Simulation summary

Formula	Symmetry	System	Functional	Remark	Result	measured
the reaction Mo(CH2CHCH2)Cp(CO)2(g) + 18 H2O(g) → Mo(s) + 10 CO2(g) + 23 H2(g)	-	-	CCSD(T) with measured sublimation enthalpies	-	ΔHr at 298 K 6.34 eV	-
the gas-phase reaction Al(OAc)3 → Al(OAc)2 + OAc	-	-	PBE0-D3(BJ)	not checked against measurements	ΔH_diss(298 K) of the bond 553.9 kJ/mol; ΔS of reaction at T = 298 K and p = 1 bar 204 J/(mol K)	-
amorphous Al2O3 with 7.2 OH per nm²	-	reaction [C5H7O2]* + HfCl4 → Cl* + [C5H7O2]HfCl3* at a full inhibitor layer of acetylacetone (enol) (bound by Hacac + OH* → C5H7O2* + H2O; 3.6 per nm²), 1.11 nm² cell, gas at 10 Pa	transition-state theory on r2SCAN+rVV10	not checked against measurements; a product has no bond to the surface, and might desorb; an unconfirmed saddle; one patch of a glass that a learned potential made; the slab has a lower form; with estimated vibrations	log₁₀ of the net reaction rate per surface site (s⁻¹) at 150 °C, side reactions ignored -3.5; log₁₀ of the net reaction rate per surface site (s⁻¹) at 250 °C, side reactions ignored -0.4; log₁₀ of the net reaction rate per surface site (s⁻¹) at 350 °C, side reactions ignored 0.9	-
amorphous MgSiO3	-	reaction Si-O + H2O → Si-OH + H-O of one molecule with one Si-O bond, at one 1.6 Å bond picked for a low transition state, with the attacked Si bonded to 4 O, and the leaving O to 1 Si and 3 Mg at angles of 116°, 118° and 139° to the bond	PBE0-D3(BJ) on r2SCAN+rVV10 geometries	a learned potential made the glass	computed supercell bandgap at the Γ point prior to insertion of the molecule 5.81 eV; computed Eg(Γ) of the cell in the reactant complex 6.23 eV	-
diamond cubic Si	Fd-3m	Ti on Si's site, in its lowest form at each charge	r2SCAN meta-GGA	one charge would lose its carrier to a band	trap level Et − Ev (0/−1) 0.79 eV; pressure coefficient of ε(0/-1) − EV -2 meV/GPa; ∂(E_CBM − ε(0/-1))/∂P -15 meV/GPa	Si (Fd-3m): defect level above the valence band 0.26 eV (for Ti, acceptor)
pristine TiN (100) facet	-	surface Ti atom (bonded to 5 N, and to F of the adsorbate; 0.1 Å below the adsorbate-free surface's top heavy atom) beside reacted hexafluorobutadiene (split into C4F5 (on Ti) and F (on Ti)), coverage 0.86 per nm²	PBEsol ΔSCF on r2SCAN+rVV10 geometries	its lab check passed, but had no case like this; other products may be lower	Ti 2p3/2 chemical shift referenced to the substrate's own Ti 2p3/2 line 0.18 eV	-
Ru(0001), with a quarter layer of O in hcp hollows (2×2)	-	C atom (bonded to O and Ru, and to 3 Ru of the surface; one of 3 alike) of intact adsorbed tricarbonyl(2,3-dimethylbutadiene)ruthenium, coverage 0.99 per nm²	PBEsol ΔSCF on r2SCAN+rVV10 geometries	its lab check passed, but had no case like this; at best metastable, as a reacted form is lower	C 1s BE (vs. EF, one-point calibration to experiment) 285.65 eV	-
β-trisilicon tetranitride	-	C_N-Oᵢ pair, charge 0, spin 1/2, on the N site with 3 Si at a mean 1.74 Å, about Cs symmetry, nucleus: C with 1 O at 1.37 Å and 3 Si at 1.85 to 1.89 Å, part of the defect, 1.37 Å from the atom with the most spin	HSE06 hybrid DFT	-	smallest-magnitude principal component of the carbon-13 HFC tensor 5.72 MHz; ¹³C hyperfine tensor eigenvalue with the second-largest absolute value -31.1 MHz; A(¹³C) principal value (largest in magnitude) -36.9 MHz; core-polarization correction to the ¹³C Fermi-contact hyperfine coupling -12.8 MHz	-
am-InGaZnO₄	-	In atom (bonded to 6 O; 3.35 Å from the defect) at an O vacancy holding one H (charge -1; as H on metal; the missing O was bonded to 2 In, 1 Ga and 1 Zn; nearest metals Zn at 1.6 Å, Ga at 2.2 Å, In at 2.4 Å, Ga at 3.1 Å and In at 3.3 Å)	r2SCAN meta-GGA	such values missed their lab check, which had only other elements; a learned potential made the glass; metals trap two of the electrons, and in HSE06 such forms are almost never as stable as charge +1	¹¹⁵In C_Q -232 MHz; EFG asymmetry parameter η 0.50	-
α-quartz silicon(IV) oxide	P3₂21	Irᵢ, charge -1	r2SCAN meta-GGA	such values missed their lab check	initial-state O 1s core-level binding energy shift relative to the pristine crystal for an atom 2.0 Å from the defect center -1.23 eV; initial-state O 1s core-level binding energy shift relative to the pristine crystal for an atom 2.1 Å from the defect center 0.75 eV; initial-state O 1s core-level binding energy shift relative to the pristine crystal for an atom 2.9 Å from the defect center -0.40 eV; initial-state O 1s core-level binding energy shift relative to the pristine crystal for an atom 3.0 Å from the defect center -1.54 eV; O 1s binding energy shift from the defect-free crystal in the initial-state approximation, for one atom 3.1 Å from the defect centre (lower value of 2 site types at this distance) -1.62 eV; initial-state ΔEB(O 1s) w.r.t. perfect crystal (one atom at r = 3.1 Å from defect center, higher-valued of 2 site types at this r) -0.57 eV	-
CH3CCHC adsorbed on Al-terminated θ-CuAl2(001)	-	-	rev-vdW-DF2	the surface itself rearranges	minimum adsorbate–surface C–Al distance 1.99 Å; longest intra-adsorbate C-C bond length 1.51 Å; d(C–H) in the adsorbate 1.10 Å	-
gaseous YCl3(OMe2)	-	name: trichloro(dimethyl ether)yttrium	ωB97X-D3(BJ)	-	net atomic charge of yttrium in the Hirshfeld scheme 0.65 e; Hirshfeld partial charge on each chlorine atom -0.32 e; Hirshfeld charge on the dimethyl ether ligand 0.31 e	-
hydroxylated (1̄11) surface of monoclinic HfO₂, with 2.3 terminal OH, 2.3 bridging OH and 2.3 H₂O per nm²	-	etch step *Hf + *OH + HF(g) + NH3(g) → *Hf-F + H2O(g) + NH3(g) (HF turning OH into H2O, with NH3 as the proton's relay), 1.31 nm² cell	r2SCAN+rVV10	the saddle covers only a later part of the step	Hf-F separation at the saddle point (bond formed in the reaction) 2.03 Å; N-H separation at the saddle point (bond formed in the reaction) 1.04 Å; O-H separation at the saddle point (bond formed in the reaction) 1.18 Å; r(F-H) at the TS, bond broken 1.68 Å; r(N-H) at the TS, bond broken 1.33 Å; r(O-Hf) at the TS, bond broken 2.22 Å	-
bare TiN(100) against amorphous SiO₂ terminated by 4.1 OH per nm²	-	initial uptake of (benzene)(1,3-cyclohexadiene)ruthenium after the inhibitor aniline (100 Pa; a layer with a one-molecule gap in each cell wherever it stays), precursor at 10 Pa	transition-state theory on optB88-vdW//r2SCAN+rVV10 (no better than guessing on published processes)	r2SCAN+rVV10 missed its lab check on sticking probabilities; first steps on ideal surfaces, not a film's selectivity; one patch of a glass that a learned potential made; the limits are for a further step that takes 1 s or no time; the slab has a lower form; this approach missed its lab check on selectivity; uptake on SiO2 may be too low; uptake on TiN(100) is rough	lower-bound estimate of the decadic logarithm of the uptake-rate ratio of TiN(100) to SiO₂ at 150 °C -24.0; lower-bound estimate of the decadic logarithm of the uptake-rate ratio of TiN(100) to SiO₂ at 250 °C -19.8; lower-bound estimate of the decadic logarithm of the uptake-rate ratio of TiN(100) to SiO₂ at 350 °C -16.6; upper bound of the log10 uptake-rate ratio of TiN(100) to SiO₂ at 150 °C -23.0; upper bound of the log10 uptake-rate ratio of TiN(100) to SiO₂ at 250 °C -15.9; upper bound of the log10 uptake-rate ratio of TiN(100) to SiO₂ at 350 °C -11.0	-
monoclinic (P21/c) ZrO2 with Ce on 6.25% of the cation sites	-	clamped to the polar phase's (111) plane at +2% biaxial strain, in its own lowest orientation, one quasi-random Zr30Ce2O64 cell	r2SCAN+rVV10	-	effective coordination number around Ce 6.6; mean bond length around Ce 2.254 Å; effective coordination number around Zr 6.7; mean bond length around Zr 2.144 Å; effective coordination number around O 3.4; mean bond length around O 2.146 Å	-
heavily gallium-doped SiGe (F-43m, 1.5×10²¹ dopant atoms/cm³ on 6.25% of the silicon sites)	-	ordered alloy, periodic array of neutral dopants, at the undoped r2SCAN lattice, no spin-orbit coupling	LAK on r2SCAN geometries	not checked against measurements	penetration of the Fermi level into the valence band of the impurity-free host with as many holes in a uniform negative background 0.440 eV	-